{"formula": "nickel monogermanide", "sg": "P6₃/mmc", "xc": "DFT-PBEsol", "longitudinal wave speed cL in a polycrystal [km s⁻¹]": 5.350, "transverse sound velocity vt of the polycrystalline aggregate [km s⁻¹]": 2.583, "Debye temperature from elastic wave velocities [K]": 362.1}
{"formula": "Na₂InCrO₄", "sg": "C2/m", "case": "biaxially strained by +1.5% in the (001) plane", "xc": "DFT-PBE", "largest Cr–ligand distance in the first coordination shell [Å]": 2.088, "lattice strain Δd/d0 of the (001) planes [%]": -0.789}
{"formula": "AlNbC2", "sg": "P-6", "xc": "DFT-PBEsol", "remark": "doubtful: it includes the strain energy of another functional's geometry", "E_form [eV/atom]": 0.44}
{"formula": "InGaSSe", "sg": "P-6m2", "xc": "PBE+D3(BJ)", "remark": "without LO-TO splitting", "ω_max(Γ) [cm^-1]": 318}
{"formula": "Li₄AgBr₅", "sg": "R-3m", "case": "at the lattice parameters of Li₄AgCl₅", "xc": "DFT-PBE", "remark": "doubtful", "hole effective mass mh* harmonically averaged over directions [mₑ]": 1.296}
{"formula": "ordered AlP₀.₆As₀.₄", "sg": "I-4m2", "xc": "GFN1-xTB (tight binding)", "bulk modulus B [GPa]": 69}
{"formula": "TaV₅CN₅", "sg": "P3m1", "xc": "PET-OMAD-S (machine-learned potential)", "G_VRH [GPa]": 149.8, "Young's modulus E in the Hill approximation [GPa]": 383.1, "C11 [GPa]": 464.2, "C12 [GPa]": 177.9, "C13 [GPa]": 214.2, "C33 [GPa]": 459.6}
{"formula": "Ta3WS8", "sg": "Cmmm", "xc": "DFT-r2SCAN", "E_form [eV/atom]": -0.90}
{"formula": "PbVGe₂", "sg": "P3m1", "case": "at the lattice parameters of PbSiGe₂", "xc": "DFT-PBE", "average DOS within approximately ±0.4 eV of the Fermi level [states/eV per atom]": 0.726, "spin polarization near EF [%]": 7.25, "largest on-site spin moment [μ_B]": 0.691}
{"formula": "ordered Sc₁.₅Al₁.₅YN₄", "sg": "Cm", "case": "at the lattice parameters of Sc₃In₂Al₃N₈", "xc": "DFT-PBE", "calculated lowest direct band-gap energy E_dir [eV]": 0.848}
{"formula": "PbTi₂SnO₆", "sg": "P4mm", "case": "biaxially strained by -1.5% in the (110) plane", "xc": "DFT-r2SCAN", "lattice strain Δd/d0 of the (110) planes [%]": 1.169}
{"formula": "α-LiAlO2", "sg": "R-3m", "case": "+0.75% biaxial strain in the (0001) plane", "xc": "GW (G0W0@PBE)", "calculated lowest direct band-gap energy E_dir [eV]": 9.185}
{"formula": "strontium zirconium trioxide", "sg": "P4/mbm", "xc": "LAK", "remark": "doubtful: it includes the strain energy of another functional's geometry", "total-energy difference E − E_Pnma [meV atom⁻¹]": 17.49}
{"formula": "ordered FeS₀.₅Se₀.₅", "sg": "P2₁/m", "case": "ε_[100] = -3%, uniaxial", "xc": "DFT-PBE", "net magnetic moment μ [μ_B/atom]": 0.01}
{"formula": "Y2TeSe", "sg": "R-3m", "xc": "optB88-vdW", "average DOS within approximately ±0.2 eV of the Fermi level [states/eV per atom]": 0.434}
{"formula": "Na₃NbS₄", "sg": "P-43m", "xc": "DFT-PBEsol", "E_form [eV/atom]": -1.04}